{"formula": "NaSc2Se3", "sg": "P-3m1", "xc": "r2SCAN", "compression modulus [GPa]": 56}
{"formula": "monoclinic Sc2RaO4", "sg": "C2/c, no. 15", "xc": "r2SCAN", "compression modulus [GPa]": 126}
{"formula": "cubic CdNd2Te4", "sg": "Fd-3m, no. 227", "xc": "r²SCAN+rVV10", "compression modulus [GPa]": 44}
{"formula": "tetragonal SnHgCuAgTe4", "sg": "I-4, no. 82", "xc": "r²SCAN+rVV10", "compression modulus [GPa]": 48}
{"formula": "rhombohedral WSi2As4", "sg": "R3m, no. 160", "xc": "r2SCAN", "compression modulus [GPa]": 37}
{"formula": "trigonal Cd2MgP2", "sg": "P-3m1, no. 164", "xc": "r2SCAN", "compression modulus [GPa]": 66}
{"formula": "orthorhombic PbO", "xc": "r2SCAN", "compression modulus [GPa]": 20, "measured": "bulk modulus = 23 GPa (massicot (β-PbO), 298 K, isothermal)"}
{"formula": "YFe3IrAs12", "sg": "R-3", "xc": "PBEsol", "compression modulus [GPa]": 137}
{"formula": "NbZn2Ga", "sg": "P4/mmm", "xc": "r2SCAN", "compression modulus [GPa]": 140}
{"formula": "hexagonal Al2Mg3B10", "sg": "P6/mmm, no. 191", "xc": "r2SCAN", "compression modulus [GPa]": 173}
{"formula": "hexagonal Sc5NiN4", "sg": "P63/mmc, no. 194", "xc": "r2SCAN", "compression modulus [GPa]": 166}
{"formula": "monoclinic TaNa3O4", "sg": "C2/c, no. 15", "xc": "r²SCAN+rVV10", "compression modulus [GPa]": 84}
{"formula": "monoclinic Sn3TiHf4O16", "sg": "P2, no. 3", "xc": "r2SCAN", "compression modulus [GPa]": 197}
{"formula": "NaInSe2", "sg": "R-3m", "xc": "r²SCAN+rVV10", "compression modulus [GPa]": 46}
{"formula": "tetragonal Ti4HgPb3O12", "sg": "I4mm, no. 107", "xc": "r2SCAN", "compression modulus [GPa]": 81}
{"formula": "monoclinic YTe3", "sg": "P21/m, no. 11", "xc": "r²SCAN+rVV10", "compression modulus [GPa]": 30}